Hf3TiO8 [P-4m2], on the lattice of Hf3ZrO8 by r2SCAN+rVV10 -> calculated Eg^dir 2.650 eV
LaLuAl2O6 [I-42m], +2.4% biaxial strain in the (100) plane, other dimensions held by PBEsol -> ⟨dNN⟩ 2.018 Å, minimum distance from O to its nearest neighbors 1.918 Å, distance from O to its farthest first-shell neighbor 1.937 Å